formula & symmetry & case & theory & result \\
\hline
intermetallic NbCoCu & Imma, no. 74 & - & r2SCAN meta-GGA & a 4.768 Å; length of lattice vector b 4.797 Å; lattice constant c 6.995 Å; ρ 8.942 g/cm³; ⟨d$_{NN}$⟩ 2.528 Å; minimum first-shell coordination distance d$_{min}$ of Nb 2.803 Å \\
titanium monoarsenide (TiAs) & P6$_{3}$/mmc, no. 194 & - & GGA-PBEsol & D(E) averaged from about 0.2 eV below to about 0.2 eV above E$_{F}$ 0.460 states/eV per atom \\
potassium scandium silver oxide KScAg$_{4}$O$_{4}$ & I$\bar{4}$m2, no. 119 & P = 10 GPa & SevenNet-l3i5 (machine-learned potential) & atomic volume 14.4 Å³/atom \\
VFe$_{2}$BP & Cmcm, no. 63 & - & GGA-PBE & formation energy from the elements -0.30 eV/atom \\